Calculated properties

With PBEsol on r2SCAN geometries, we obtain for an interstitial Nb atom in TiC in Fm-3m (remark: not checked against measurements; it pushes an atom of Ti off its site) an E_sol(Nb) vs. bulk Nb of 8.09 eV.

Calculations on a Pt atom occupying a Si lattice site in Pd2Si in P-62m (most favorable crystallographically distinct site) with RPBE on r2SCAN geometries (remark: not checked against measurements) yield a solution energy of Pt relative to bulk Pt and bulk Si of 1.67 eV.

With r2SCAN, we obtain for an Ag atom occupying a Ni lattice site in Ni3Si in Pm-3m (remark: not checked against measurements) a solution energy of Ag relative to bulk Ag and bulk Ni of 1.98 eV.

Calculations on an Ag atom occupying a Si lattice site in NbSi2 in P6222 (Δμ_i ≤ 0 and vacancy E_f ≥ 0 as the only bounds on the rich limits, no limits from other compounds) with RPBE on r2SCAN geometries (remark: not checked against measurements) yield a solution energy of Ag under Nb-rich conditions, relative to bulk Ag of 1.35 eV and a solution energy of Ag under Si-rich conditions, relative to bulk Ag of 2.14 eV.

With PBEsol on r2SCAN geometries, we obtain for a La atom occupying a Ta lattice site in TaC in Fm-3m (remark: not checked against measurements) a solution energy of La relative to bulk La and bulk Ta of 4.25 eV.

With RPBE on rescaled r2SCAN geometries, we obtain for P trapped at a vacancy of Si in IrSi in Pnma (P next to 6 Ir and 2 Si, including the vacancy's formation, P taken from PH3 with release of H2, removed Si referred to the pure element) (remark: not checked against measurements) a dissolution energy neglecting zero-point vibrations of 0.51 eV and a ZPE-corrected solution energy (ZPE from r2SCAN) of 0.34 eV.

Calculations on a Bi atom occupying a Si lattice site in Ni2Si in Pnma (Δμ_i ≤ 0 and vacancy E_f ≥ 0 as the only bounds on the rich limits, no limits from other compounds) with optB86b-vdW on r2SCAN geometries (remark: not checked against measurements) yield a solution energy of Bi under Ni-rich conditions, relative to bulk Bi of 1.92 eV and a solution energy of Bi under Si-rich conditions, relative to bulk Bi of 3.53 eV.

Calculations on an interstitial F atom in AlTa2C in P63/mmc (most stable position, F coordination: 3 Al + 2 Ta, F source: F2(g)) with r2SCAN+rVV10 on rescaled r2SCAN geometries (remark: not checked against measurements) yield a dissolution energy neglecting zero-point vibrations of -2.47 eV and a ZPE-corrected solution energy (ZPE from r2SCAN) of -2.46 eV.

With r2SCAN+rVV10 on r2SCAN geometries, we obtain for ruthenium interstitial in amorphous TeO2 (q = +3, E_F = E_g/2 above the VBM, average of the lowest-energy sites of all cells) (remark: not checked against measurements; a learned potential made the glass) an E_sol vs. bulk Ru of 1.48 eV and a solution energy (atomic Ru reference) of -5.19 eV.

Calculations on a Fe atom occupying a C lattice site in MoC in P-6m2 (Δμ_i ≤ 0 and vacancy E_f ≥ 0 as the only bounds on the rich limits, no limits from other compounds) with PBEsol on r2SCAN geometries (remark: not checked against measurements) yield a solution energy of Fe under Mo-rich conditions, relative to bulk Fe of 3.99 eV and a solution energy of Fe under C-rich conditions, relative to bulk Fe of 4.44 eV.

With PBEsol on r2SCAN geometries, we obtain for an extra Y atom in amorphous Ta2O5 (charge +3, Fermi level at mid-gap, mean over cells' lowest sites) (remark: not checked against measurements; a learned potential made the glass) an E_sol vs. bulk Y of -6.95 eV and a solution energy (atomic Y reference) of -11.56 eV.

Calculations on nickel interstitial in amorphous TiSi2O6 (q = +1, E_F = E_g/2 above the VBM, average of the lowest-energy sites of all cells) with PBEsol on r2SCAN geometries (remark: not checked against measurements; a learned potential made the glass; the glass settled further in some cells) yield an E_sol vs. bulk Ni of 1.24 eV and a solution energy (atomic Ni reference) of -4.22 eV.